compound; space group; method; result
Au3Ga2Bi2; C2/m; DFT (r2SCAN); "stiffness coefficient c44 13.0 GPa; stiffness coefficient c55 21.0 GPa; stiffness coefficient c66 4.6 GPa; stiffness coefficient c15 -11.6 GPa; stiffness coefficient c25 -8.9 GPa; stiffness coefficient c35 -1.2 GPa"
trigonal VTiLaO₆; P3; DFT (r2SCAN); "stiffness coefficient c11 242 GPa; stiffness coefficient c12 115 GPa; stiffness coefficient c13 83.7 GPa; stiffness coefficient c33 169 GPa; stiffness coefficient c44 49.0 GPa; stiffness coefficient c14 -4.9 GPa"
monoclinic ScSr₂F₇; P2₁/c; DFT (r2SCAN); "stiffness coefficient c44 40.6 GPa; stiffness coefficient c55 44.6 GPa; stiffness coefficient c66 43.7 GPa; stiffness coefficient c15 -2.0 GPa; stiffness coefficient c25 -1.7 GPa; stiffness coefficient c35 2.8 GPa"
monoclinic Y₆GeTe₃S₂; C2/m; r2SCAN+rVV10; "stiffness coefficient c11 135 GPa; stiffness coefficient c12 36.7 GPa; stiffness coefficient c13 53.8 GPa; stiffness coefficient c22 135 GPa; stiffness coefficient c23 53.5 GPa; stiffness coefficient c33 125 GPa"